Calculated properties

Crystal; Space group; Case; Theory; Remark; Lowest optical phonon at the zone centre (negative if imaginary) [cm⁻¹]
ordered CdS0.5Se0.5; P-4m2; -; PET-MAD-S 1.6 (machine-learned potential); -; 48.06
NbRu; P4/mmm; -0.5% uniaxial strain along [110]; PBE; -; 132.8
PbBi2SnO6; R3; -; MACE-MPA-0 (machine-learned potential); -; 64.38
1T-HfS2; P-3m1; -; PBE+D3(BJ); -; 152.8
Zn3O4; Fd-3m; -; PBEsol; -; 88.98
CdBrI; -; free-standing 2D crystal, +1.6% biaxial strain in its plane; WC; -; 66.21
hexagonal Na3Sb; P63/mmc; -; PET-OMAD-S (machine-learned potential); -; 45.59
Ca2ZrNbO6; I4/m; -; SevenNet-l3i5 (machine-learned potential); -; -152.0
indium trifluoride (InF3); Pm-3m; -2% biaxial strain in the (110) plane; LDA; doubtful; 92.74
calcite-type scandium orthoborate; -; -; CHGNet 0.3.0 (machine-learned potential); -; 141.8
Sr2ScNbO6; P4/mmm; -; MACE-MPA-0 (machine-learned potential); -; -143.9
double perovskite MgPb2TeO6; Fm-3m; -0.5% biaxial strain in the (001) plane; PBE; -; -116.5